DFT results

F7PuTc (P21, no. 4) / DFT-r2SCAN / conduction-band effective mass at 6° from the a axis 3.5 m_0 / m_e* along b 5.2 m_0 / electron effective mass along a direction 6° from the reciprocal axis c* 9.1 m_0
B12EuH12 (P31c, no. 159) / DFT-r2SCAN / electron eff. mass (ab plane) 4.0 m_0 / effective mass of electrons along the crystallographic c axis 6.2 m_0
Mn2SnO4 (manganese orthostannate) (Imma, no. 74) / r2SCAN+U / electron effective mass along the a axis 0.28 m_0 / effective mass of electrons along the crystallographic c axis 0.28 m_0 / m_e* along b 0.31 m_0
Sr3TeO6 (tristrontium tellurate) (R-3, no. 148) / DFT-r2SCAN / electron eff. mass (ab plane) 0.49 m_0 / effective mass of electrons along the crystallographic c axis 0.67 m_0
Cs2Se4SrTh (P2/m, no. 10) / r2SCAN+rVV10 / m_e* along b 0.43 m_0 / conduction-band effective mass along the [101] axis 0.57 m_0 / effective mass of electrons at an angle of 6° to [10−1] 2.3 m_0
Ba8H2As4O (I4/mmm) / r2SCAN+rVV10 / electron eff. mass (ab plane) 0.23 m_0 / effective mass of electrons along the crystallographic c axis 1.7 m_0
NbO8P2Tl (C2/m, no. 12) / DFT-r2SCAN / m_e* along b 0.72 m_0 / conduction-band effective mass at 11° from the a axis 4.0 m_0 / electron effective mass along a direction 11° from the reciprocal axis c* 7.6 m_0
Sr3As2 (Pnma) / r2SCAN+rVV10 / m_e* along b 0.24 m_0 / electron effective mass along the a axis 0.31 m_0 / effective mass of electrons along the crystallographic c axis 0.33 m_0